Computed values

When H interstitial near the amorphous Y$_{2}$O$_{3}$/amorphous SiO$_{2}$ interface (3.8 Å into the amorphous Y2O3 from interface 1, bonded to 1 O at charge +2, bonded to 3 Y at charge -1) is calculated with HSE06 hybrid DFT (remark: one site in one model; a metastable level; includes a wider rearrangement of the stack; the H stays a proton, with its electrons on the stack's own atoms; not converged with the cell's size; its depth differs with its charge; this method missed its lab check; includes rebonding), the vertical level above valence band of amorphous Y2O3 (charge 0 to -1) is 5.50 eV, the relaxation energy after the vertical transition (charge 0 to -1) is 3.21 eV, the vertical level above valence band of amorphous Y2O3 (charge -1 to 0) is -0.14 eV, the relaxation energy after the vertical transition (charge -1 to 0) is 2.43 eV and the mass-weighted displacement ΔQ between the charge states (0/-1) is 15.1 amu^½ Å.